First-principles data

HSE06 on r²SCAN+rVV10 geometries predicts that tantalum substituted on the hafnium site at the 180° domain wall on (100) in ferroelectric Pca2_1 HfO$_2$ (tetragonal order reversed, polar layers in registry, q = +1 e, defect site (0, 0, 0) referred to the non-polar parent cell, 1 defect / 51 Å² of wall) (remark: not checked against measurements; uncorrected for its images' field, which can attract the wall) has a defect binding energy at the domain wall, where positive values favor binding of 0.079 eV and an abs(E$_{domain}$ 1 − E$_{domain}$ 2) of the defect of 0.003 eV. DD-PBE0 on HSE06 geometries predicts that the Sb–vacancy pair (E center) in Ge (at the measured lattice, charge -2, spin 1/2, about Cs symmetry, nucleus: Ge with 4 Ge at 2.45 to 2.46 Å, 4.3 Å from the atom with the most spin, mean of 2 alike) (remark: probably depends on the cell's size) has a spin density integrated over the atom's Voronoi cell of 0.016 electrons. rev-vdW-DF2 predicts that SiH3SiH2SiH2 adsorbed on Si-terminated IrSi(011) (axes b < a < c) precovered with 4.4 PF3 per nm² (1.57 nm² cell) (remark: this method missed its lab check on clean surfaces; an adsorbate has partly split; an adsorbed state may be short-lived) has a change in adsorbate binding energy from the clean surface (positive = weakened, negative = strengthened) of 1.54 eV. hybrid DFT (HSE06) predicts that interstitial Ta in rhombohedral Bi2Te3 in R-3m (remark: a lower state may be missing; a further charge may be stable; this method missed its lab check) has a lowest stable charge state of 0.00 e. rev-vdW-DF2 predicts that RuCl2(CO)2* → RuCl(CO)2* + Cl* on Al/Ru-terminated RuAl(110) has a TS Ru···Cl distance (bond cleavage) of 3.10 Å, a magnitude of the imaginary frequency at the transition state in the rigid-slab approximation of 55 1/cm, a net charge on the adsorbate at the saddle point (Bader partitioning) of -2.46 e and an E$_{ZPE}$(TS) − E$_{ZPE}$(IS) of -0.01 eV. DFT-PBEsol gives an As vacancy defect neighboring a N-for-As substitution in AlAs (ground-state configuration along the migration path) (remark: not checked against measurements) a minimum eigenvalue of the elastic dipole tensor P(q = -1), electron chemical potential at the VBM (positive for a defect that expands the host) of -32.1 eV, a middle principal elastic dipole moment at charge -1, Fermi level at VBM (sign convention: positive expands the crystal) of -30.2 eV and a maximum principal elastic dipole, charge -1, E$_F$ − E$_{VBM}$ = 0 (positive for expansion) of -18.6 eV. rev-vdW-DF2 predicts that an ordered monolayer of the silanetriol C6H3F5O3Si (O-H* + R-Si(OH)3 → O-Si(OH)2R* + H2O, R = pentafluorophenyl) on 4H-SiC(0001), with one OH on each top Si atom (3.49 molecules per nm², 2 per cell) (remark: this kind of calculation missed its lab check; on the hexagonally stacked one of this polytype's two terraces; such changes were mostly too negative; the silanes aren't cross-linked; the uncoated slab has two close forms, which differ in work function) has a change in work function after coating, taken as the vacuum-level step with band bending neglected of 1.27 eV. r²SCAN molecular dynamics gives the recoil ejection of NH2 from the surface of clean TiN(100) surface after addition of 5.6 H/nm² (single trajectory, recoil energy 4.055 eV, whole NH$_2$ group kicked along the outward surface normal, 2 N–Ti bonds to the surface, group's N atom 0.71 Å below the topmost atom, 0.71 nm² cell, 0 K) an E$_{kin}$,⊥(NH$_2$) at t = 8 fs of 3.15 eV, an E$_{kin}$,⊥(NH$_2$) at t = 16.95 fs of 1.87 eV, an E$_{kin}$,⊥(NH$_2$) at t = 30.45 fs of 0.82 eV, an E$_{kin}$,⊥(NH$_2$) at t = 48.45 fs of 0.46 eV and an E$_{kin}$,⊥(NH$_2$) at t = 70.95 fs of 0.31 eV. DFT (r2SCAN) gives a Hf-for-Si substitution in NiSi$_2$ in Fm$\bar{3}$m a Hf Bader charge of 1.59 e, a magnetic moment on the Hf atom of 0 μB, a V$_{rel}$ of 10.9 Å^3, a nearest Hf–Ni separation of 2.47 Å and a nearest Hf–Si separation of 2.74 Å. DFT (r2SCAN) gives Zn-site-doped ZnTe (F-43m) with 2.8×10²⁰ Ga atoms per cm³ (1.56% of that sublattice) (periodic doping, neutral charge state, lattice vectors held at pristine r2SCAN+rVV10 values, SOC off) (remark: not checked against measurements; its carriers are neither clearly free nor bound) a shift of the valence band maximum on doping, referenced to the host atomic cores of -0.006 eV, a remaining spectral weight at the top of the valence band of 100 %, a fraction of the valence band edge state on gallium of 0.1 % and a difference in valence band edge energy between spin channels (minority minus majority) of 0.005 eV. DD-r²SCAN gives Re on Al's site in wurtzite AlN in P63mc (net spin 2 μB at charge +2 and 1 μB at charge +1) a (+/2+) defect level above the top of the valence band of 2.87 eV and a (+/2+) defect level below the bottom of the conduction band of 3.78 eV. r²SCAN ΔSCF on r²SCAN+rVV10 geometries gives a C atom (in C6H18N3Sn; bonded to 3 H and N; one of 6 alike) of the adsorbed product of the step Sn(NMe2)4 → Sn(NMe2)3* + NMe2* on bare wurtzite ZnO(10-10) (coverage 0.75 per nm²) (remark: its lab check passed, but had no case like this; the product may have lower forms) an E$_B$(C 1s) (adsorbate-free surface E$_{vac}$ = 0, calibrated to one experimental line) of 291.32 eV. DFT (r2SCAN) gives a Hf-for-Y substitution in cubic O$_3$Y$_2$ (Y sublattice position coordinated by 6 O atoms, mean separation 2.28 Å, total spin magnetization 1 μB (charge state 0), 0 μB (charge state -1), metastable state of the 0 defect) a mass-weighted structural difference ΔQ = (Σ m$_i$ ΔR_i²)^½ between charge states 0 and -1 of 4.14 amu^½ Å and a max. atomic displacement, 0/-1 of 0.28 Å. RPBE//r²SCAN+rVV10 gives the etch step O3(g) → O (on 3 Ta) + O2 (near the surface, with no covalent bond to it) (O3 breaking its O-O bond) on bare TaN(0001) in the θ phase, ending in Ta (periodic surface cell, 0.89 nm² in area) (remark: not checked against measurements; its electronic state is in doubt; the surface is metastable, as it has a lower form) a ΔE$_{rxn}$ (separated reactants → product) of -6.38 eV. DFT (r2SCAN) gives an O atom (bonded to 2 Ga and 1 Zn at 1.88 to 1.94 Å) in a-In–Ga–Zn–O with cation ratio In:Ga:Zn = 1:4:1 (pristine structure from quench run 4) (remark: such values missed their lab check; a learned potential made the glass; the sign means little, as η is near 1) an oxygen-17 quadrupolar coupling C_Q of 3.30 MHz and a quadrupolar asymmetry of 0.94. DFT (r2SCAN) gives interstitial Cu in TiSi in Pnma a Cu Bader charge of -0.87 e, a magnetic moment on the Cu atom of 0 μB, a V$_{rel}$ of 14.8 Å^3, a nearest Cu–Ti separation of 2.30 Å and a nearest Cu–Si separation of 2.32 Å.